Calculated properties

* vanadium(V) oxide in Fdd2, No. 43, neutral Vac_{O} (site 2 of 3), O-rich case, periodic cell with 28 atoms: HSE06 (remark: doubtful: the cell isn't fully relaxed) ΔE_f 5.0 eV